Simulation summary

TaTiSi (#189) by PET-OMat-S (machine-learned potential) -> VRH shear modulus G 95.14 GPa, Young's modulus (Voigt–Reuss–Hill average) 241.1 GPa, C11 304.1 GPa, C12 95.59 GPa, C13 130.2 GPa, C33 236.8 GPa
Pb2SnTiO6 (P4/mmm) by SevenNet-0+D3(BJ) (machine-learned potential) -> E_f -1.94 eV atom⁻¹